Computed values

Na$_2$TiCl$_6$ (R-3, rhombohedral) / r2SCAN+rVV10 / energy of formation -2.01 eV per atom